Computed values

r²SCAN run on amorphous 1:4:1 indium-gallium-zinc oxide, O atom (bonded to 2 Ga and 1 Zn; to 3 Ga and 1 Zn without the defect; 3.44 Å from the defect) at interstitial H (charge -1; as a hydroxyl; nearest metals Ga at 2.4 Å, Ga at 2.5 Å, In at 2.6 Å, Ga at 2.7 Å and In at 2.9 Å) (remark: not checked against measurements; a learned potential made the glass; metals trap two of the electrons, and in HSE06 such forms are almost never as stable as charge +1; includes a lasting rearrangement of the glass; without the cell's charged background, about 0.2 eV higher per unit of positive charge; with the core hole its sign may differ) finished: initial-state O 1s binding energy relative to the average for oxygen in the defect-free film = -0.60 eV, O 1s binding energy shift in the initial-state approximation, relative to the same atom without the defect = -0.92 eV
ωB97X-D3(BJ) run on gaseous Se(SH)2, name: bis(sulfanyl)selenium finished: Se–S distance (center to ligand) = 2.179 angstrom, sulfur–selenium–sulfur angle = 104 °